Simulation summary

| Crystal | Space group | Functional | ΔE_f [eV/atom] |
|---|---|---|---|
| CaIrZnGa | Amm2 | r²SCAN | -0.53 |
| Th11Ru12C18 | I-43m | r²SCAN | -0.39 |
| Ti2MnGa | P4/mmm | r²SCAN | -0.37 |
| Fe6Ga2B | P-62m | r²SCAN | -0.14 |